Task: estimate the HSE06+D3 result for CH₅NS₂ (Pc, No. 7) (under an applied pressure of 4 GPa).
Answer: lattice parameter along the a axis 3.776 Å, length of lattice vector b 5.186 Å, unit-cell edge length c 9.967 Å, ρ 1.620 g cm⁻³ and average distance from each atom to its closest neighbor 1.184 Å

Q: What does DFT-PBEsol give for FeCo4Ga (C2/m)?
A: The lattice parameter along the a axis is 8.856 Å, the length of lattice vector b is 2.868 Å, the unit-cell edge length c is 5.468 Å, the ρ is 9.080 g cm⁻³, the average distance from each atom to its closest neighbor is 2.408 Å and the lattice parameter β (conventional cell) is 107.9 °.